Simulation summary

Compound  Space group  System  Theory  Remark  Result
VO2  -  (100) film, about 9 Å thick, with S for the outermost O  PBE  -  work function Φ 5.9 eV
GeO2  Pa-3  (001) surface, 4.8 Å film  HSE06@PBE  -  electron affinity χ 6.3 eV
Fe6Co5Ni  Pmmm  Cu_Fe center (next to 6 Co and 2 Ni), with 8.33% copper  PBEsol  -  lattice parameter a 2.814 Å; lattice parameter b 5.591 Å; unit-cell edge length c 8.365 Å; average of the 8 shortest interatomic distances from the doping site 2.458 Å; volumetric strain based on volume per atom -0.132 %
AlGaMgO4  R3m  neutral Al_Ga center, relative to the pure elements, supercell of 28 atoms  MACE-MPA-0 (machine-learned potential)  -  formation energy E_f -3.2 eV
zinc-blende indium arsenide  F-43m  Ge_As center, with 25% germanium  HSE03  doubtful  net spin magnetization integrated over the cell 0.261 μ_B; highest spin moment of any atom 0.074 μ_B
TiTaSi4  F222  (1 1 0) surface plane, thickness t = 6.2 Å  r2SCAN  -  average nearest-neighbour interatomic distance 2.437 Å; film thickness measured between the outermost atomic centers 5.637 Å; min. internuclear distance 2.367 Å
Rb2PdC2  P-3m1  (11-20) surface, 5.3 Å film  PBEsol  -  γ_surf 0.2 J m-2
AuAlGa  F-43m  (110) surface, 6.4 Å film  WC  -  DOS near EF (about ±0.2 eV) 0.376 states/eV per atom